DFT results

* Ni2Ag2Zn (space group I4/mmm): HSE06 K0 122 GPa
* WOI4 (space group I4/m): vdW-DF-cx K0 39 GPa
* ScPdNiGa (space group F-43m): r²SCAN K0 144 GPa
* rocksalt PbTe: PBEsol K0 45 GPa; vs lab value: bulk modulus 41.1 GPa (single crystal, 303.2 K, from single-crystal elastic constants)
* CaPdAu (space group Imma): PET-OMat-S (machine-learned potential) K0 89 GPa
* Be4ZnS5 (space group R3m): SevenNet-l3i5+D3(BJ) (machine-learned potential) K0 91 GPa
* Li2Ag2TiS4 (space group I-42m): PBEsol K0 34 GPa
* Sc2Zr3Zn2 (space group R3m): PET-MAD-S 1.6 (machine-learned potential) K0 73 GPa
* BaLaCu2Zn2 (space group P-3m1): HSE06 K0 41 GPa
* Cs2InScS4 (space group P-3m1): PET-MAD-S 1.6 (machine-learned potential) K0 48 GPa
* CaMgPH (space group R-3m): PBEsol K0 53 GPa
* Nb6MoSn (space group Pm-3): PET-MAD-S 1.6 (machine-learned potential) K0 141 GPa
* HfRuCoGa (space group F-43m): MACE-MPA-0 (machine-learned potential) K0 192 GPa
* Sc3Ni2Zn (space group P4/mmm): r²SCAN K0 103 GPa
* CdZn4S3Se2 (space group R3m): PET-OMAD-S (machine-learned potential) K0 66 GPa
* TiCu3 (space group P4/mmm): PET-OMAD-S (machine-learned potential) K0 138 GPa
* YNi3Mn2 (space group P6/mmm): MACE-MPA-0 (machine-learned potential) K0 126 GPa
* CaMg3C6 (space group Pm): PBEsol K0 84 GPa
* Ir2Cu (space group I4/mmm): PBEsol K0 276 GPa
* WNi3Mg2 (space group P4/mmm): HSE06 K0 135 GPa
* Zr6Se3S (space group Amm2): rVV10 K0 66 GPa
* In5P2As2Sb (space group I-4m2): r²SCAN K0 58 GPa
* HfCu3Se4 (space group P-43m): PET-MAD-S 1.6 (machine-learned potential) K0 29 GPa
* RhCu3 (space group Pmm2): PET-MAD-S 1.6 (machine-learned potential) K0 157 GPa
* W2IrRh (space group Cmmm): PBEsol K0 346 GPa
* BeZnS2 (space group Pmc21): PET-MAD-S 1.6 (machine-learned potential) K0 84 GPa
* Ta2Cu (space group Fmmm): HSE06 K0 178 GPa
* In7As2Sb5 (space group R3m): PET-MAD-S 1.6 (machine-learned potential) K0 46 GPa
* SrZn2Ga (space group R-3m): HISS K0 43 GPa
* Pd6AgAu3Sn2 (space group Cm): PBEsol K0 168 GPa
* Li4SrAs2 (space group R-3m): PBEsol K0 39 GPa
* In2IBr (space group C2/m): PBEsol K0 16 GPa